With HSE, we obtain for a rhodium-for-platinum substitution (Rh_Pt) (next to 4 Cu and 8 Pt) in Cu1 Pt6 Sb1 [P4/mmm] (1 out of 24) a density of states N(E) averaged over approximately EF ± 0.4 eV of 0.485 states/eV per atom.
Calculations on a neutral vacancy on the indium sublattice (V_In) in Au4 Bi1 In2 Sb1 [I4/mmm] (32-atom supercell) with optB88-vdW yield a density of states N(E) averaged over approximately EF ± 0.4 eV of 0.419 states/eV per atom.